DFT results

PBEsol+DMFT predicts that the magnesium vanadium oxide MgVO2 [C2/m, monoclinic] has a maximum PM-phase persistent d-shell moment of 2.879 Bohr magnetons and a maximum instantaneous local moment of a d shell of 2.961 Bohr magnetons.